Calculated properties

antipolar o-ZrO2 (Pbca) with 6.25% of cation sites occupied by Mg and 6.25% by Mo, fully relaxed, single Zr28Mg2Mo2O64 SQS by DFT (LDA) (remark: not checked against measurements) -> shortest cell edge in the pseudocubic setting 4.963 Å, intermediate edge length of the pseudocubic cell 5.017 Å, largest pseudocubic lattice parameter 5.187 Å
Mg/Mo co-doped orthorhombic Pbcn HfO2 with 3.12% Mg and 3.12% Mo on the cation sites, fully relaxed, single Hf30MgMoO64 SQS by r²SCAN+rVV10 (remark: not checked against measurements) -> shortest cell edge in the pseudocubic setting 4.890 Å, intermediate edge length of the pseudocubic cell 5.194 Å, largest pseudocubic lattice parameter 5.708 Å